Simulation summary

Q: What does harmonic transition-state theory on optB88-vdW//rev-vdW-DF2 give for the Ti(NH)I3 + H → Ti(NH)I2 + HI reaction with all species adsorbed on N/Ti-terminated TiN(100) (remark: the same calculation in rev-vdW-DF2 missed its lab check on barriers; only an estimate, as no saddle converged)?
A: The log10 of the forward rate constant in site⁻¹ s⁻¹ at 200 °C and unit coverages is -4.3, the log10 of the forward rate constant in site⁻¹ s⁻¹ at 300 °C and unit coverages is -1.3, the log10 of the forward rate constant in site⁻¹ s⁻¹ at 400 °C and unit coverages is 0.9 and the 300 °C reverse rate constant per site at unit coverages, log10(k/s⁻¹) is 12.2.

Q: What does harmonic transition-state theory on RPBE//rev-vdW-DF2 give for the reaction CH3CH(CH3)NCHCNC(CH2)CH3* + O* → CH3CH(CH3)NCHCNC(CH2)CH2* + OH* on the Ni(111) surface (remark: the barrier may be too low, as DFT didn't follow the whole path)?
A: The log10 of the forward rate constant in site⁻¹ s⁻¹ at 200 °C and unit coverages is -0.2, the log10 of the forward rate constant in site⁻¹ s⁻¹ at 300 °C and unit coverages is 2.0, the log10 of the forward rate constant in site⁻¹ s⁻¹ at 400 °C and unit coverages is 3.6 and the 300 °C reverse rate constant per site at unit coverages, log10(k/s⁻¹) is 3.8.